DFT results

We ran BEEF-vdW on an In₂ScY₂(100) slab (P4/mbm) (t_film = 7.8 Å) and found that its density of states within about 0.2 eV of the Fermi energy is 1.496 states/eV per atom. When a Nb₃B₄(100) slab (Immm) (t_film = 7.8 Å) is calculated with WC, the density of states within about 0.2 eV of the Fermi energy is 0.304 states/eV per atom. When a Co₅Cr(010) slab (Amm2) (t_film = 7.4 Å) is calculated with GGA-PBEsol (remark: doubtful: the cells may be in different spin or electronic states, so their differences needn't come from the stated change), the density of states within about 0.2 eV of the Fermi energy is 1.299 states/eV per atom, the degree of spin polarisation around EF is -41.88 % and the highest spin moment of any atom is 2.789 Bohr magnetons. When CoFeVTi (F4̄3m) is calculated with DFT-LDA, the density of states within about 0.2 eV of the Fermi energy is 0.988 states/eV per atom, the mean carrier speed at the Fermi energy is 2.283 10⁵ m/s, the degree of spin polarisation around EF is 59.75 % and the highest spin moment of any atom is 1.066 Bohr magnetons. We ran r2SCAN meta-GGA on an In₃NiCa₃Ge₂(101̄0) slab (P6̄2m) (t_film = 12.6 Å) and found that its density of states within about 0.2 eV of the Fermi energy is 0.514 states/eV per atom. We ran GGA-PBEsol on a NiSrSiN(100) slab (P4/nmm) (t_film = 3.7 Å) and found that its density of states within about 0.2 eV of the Fermi energy is 0.361 states/eV per atom. We ran GGA-PBEsol on Ag3Br2Cl2 (P-1) and found that its density of states within about 0.2 eV of the Fermi energy is 0.278 states/eV per atom, its polycrystalline shear modulus in the Voigt-Reuss-Hill approximation is 10.09 GPa, its aggregate Young's modulus Y (VRH) is 27.14 GPa, its Poisson's ratio (Voigt–Reuss–Hill average) is 0.345, its isotropic aggregate VP is 2.763 km s⁻¹ and its polycrystalline transverse sound velocity is 1.343 km s⁻¹. When a RhV(100) slab (Cmmm) (t_film = 14.4 Å) is calculated with vdW-DF, the density of states within about 0.2 eV of the Fermi energy is 1.200 states/eV per atom. When a CoHfSi₃(100) slab (Cmmm) (t_film = 7.6 Å) is calculated with HSE06 hybrid DFT, the density of states within about 0.2 eV of the Fermi energy is 0.436 states/eV per atom. When a RuNb₂Te₄(110) slab (C2/m) (t_film = 3.5 Å) is calculated with GGA-PBEsol, the density of states within about 0.2 eV of the Fermi energy is 1.519 states/eV per atom. When an Al₈In(100) slab (I4/mmm) (t_film = 4.4 Å) is calculated with GGA-PBEsol, the density of states within about 0.2 eV of the Fermi energy is 0.564 states/eV per atom. We ran r2SCAN+D3(BJ) on a 2D slab of Ni₂TaTe₃ (P2₁/m) (1L nanosheet) and found that its density of states within about 0.2 eV of the Fermi energy is 0.389 states/eV per atom. When a SnCu₂Pd₂(001) slab (C2/m) (t_film = 13.6 Å) is calculated with r2SCAN meta-GGA, the density of states within about 0.2 eV of the Fermi energy is 0.391 states/eV per atom. We ran r2SCAN meta-GGA on a (10-10) film of RuB (about 12 Å thick, with C for the outermost B) and found that its density of states within about 0.2 eV of the Fermi energy is 0.323 states/eV per atom. When a Mo₄NbTa₂Ti(112̄0) slab (R3̄m) (t_film = 11.3 Å) is calculated with HSE06 hybrid DFT, the density of states within about 0.2 eV of the Fermi energy is 0.673 states/eV per atom. When tin ditelluride (P3̄m1) is calculated with MS-PBEl, the density of states within about 0.2 eV of the Fermi energy is 0.517 states/eV per atom and the mean carrier speed at the Fermi energy is 9.549 10⁵ m/s. We ran SOGGA on a Zn₈Pt₂Mn(010) slab (Immm) (t_film = 10.5 Å) (remark: not the ground state) and found that its density of states within about 0.2 eV of the Fermi energy is 0.400 states/eV per atom and its highest spin moment of any atom is 3.655 Bohr magnetons. When an Al₃ZnSr₂(010) slab (Cm) (t_film = 7.0 Å) is calculated with r2SCAN meta-GGA, the density of states within about 0.2 eV of the Fermi energy is 0.676 states/eV per atom. When a (11-20) film of TiAuAl (about 11 Å thick) is calculated with HISS, the density of states within about 0.2 eV of the Fermi energy is 0.416 states/eV per atom. We ran r2SCAN meta-GGA on AuAsTe (C2/m) and found that its density of states within about 0.2 eV of the Fermi energy is 0.242 states/eV per atom. We ran r2SCAN meta-GGA on a Co₃Mn₃Si₂(112̄0) slab (R3m) (t_film = 3.9 Å) and found that its density of states within about 0.2 eV of the Fermi energy is 0.428 states/eV per atom and its highest spin moment of any atom is 4.021 Bohr magnetons. When a (0001) slab of Au₄Nb (~12 Å thick ({111} of the parent cubic lattice), outermost Au replaced by Ag) is calculated with GGA-PBEsol, the density of states within about 0.2 eV of the Fermi energy is 0.498 states/eV per atom. When the (100) surface of VW8 (I4/mmm) (14.1 Å film) is calculated with GGA-PBEsol, the density of states within about 0.2 eV of the Fermi energy is 0.746 states/eV per atom. We ran r2SCAN meta-GGA on Sc2VC2 (C2/c) and found that its density of states within about 0.2 eV of the Fermi energy is 0.478 states/eV per atom.